We ran SevenNet-0 (machine-learned potential) on P_O in anatase TiO2 (1 of 20 replaced) and found that its substitution energy is 6.50 eV.

We ran r2SCAN+SOC on Cd_In (site 2 of 3) in In2 Pt3 in P63/mmc (1 of 16 replaced) (remark: doubtful: it includes the strain energy of another functional's geometry) and found that its substitution energy is 0.76 eV.

When S2 Si1 Te3 Y6(100) in C2/m (film thickness 10.0 Å) is calculated with r2SCAN+SOC, the work function is 2.86 eV.

When V_B^0 (next to 3 As and 1 Sb) in As1 B6 P2 Sb3 in P3m1 (periodic cell with 48 atoms) is calculated with TASK (remark: doubtful: the moment doesn't fit the electron count, so bands are partly filled on this k-mesh), the net spin moment of the cell is 1.325 μB and the largest spin moment on one atom is 0.155 μB.